Calculated properties

* Yb3Pd (space group Pnma): r2SCAN meta-GGA nearest neighbours (Yb–Pd) 2.85 Å
* Ti2W2Rh (space group #139): r2SCAN meta-GGA field gradient Vzz (Rh) -7.35 ×10²¹ V/m², field gradient's asymmetry (Rh) 0.00
* Ba2Sr3InAl5 (space group #187): r2SCAN meta-GGA colour CIELAB (L*) 77, colour CIELAB (a*) 0.00, colour CIELAB (b*) 5, colour CIELAB (C*) 5
* LaTc3O12 (space group #161): r2SCAN meta-GGA electron mass (in the ab plane) 10 m_e, electron mass (along c) 7.5 m_e
* MoRh5In4 (space group #123): r2SCAN meta-GGA volume 16 Å³ per atom
* Sr3RhSb2 (space group #62): r2SCAN+rVV10 energy of formation -1.0 eV per atom
* Ba2PuO2(PO4)2 (space group #12): r2SCAN meta-GGA hole mass (along b) 4.2 m_e, hole mass (at 25° from [101]) 8.7 m_e
* Ni2P3O10 (space group #11): r2SCAN+U energy above hull 66 meV/atom, density 3.63 g/cm³